{"formula": "RbCr5Te8", "sg": "No. 12", "xc": "DFT-r2SCAN", "crystal density [g/cm^3]": 5.82, "E_hull (compound itself excluded from the hull) [meV per atom]": -9, "cohesive energy E_c [eV per atom]": 3.18, "DOS at the Fermi level [per eV per atom]": 0.20}